With r2SCAN, we obtain for Ti<sub>2</sub>IrPtCu<sub>2</sub>Al<sub>2</sub> (space group #115) a unit cell dimension a of 4.305 Å, a c-axis length of 6.090 Å, a density ρ of 9.769 g/cm^3 and an average nearest-neighbor distance of 2.629 Å.

Calculations on 4H-NbSe<sub>2</sub> (space group #187) with rev-vdW-DF2 yield an average DOS within approximately ±0.4 eV of the Fermi level of 0.735 states/eV per atom.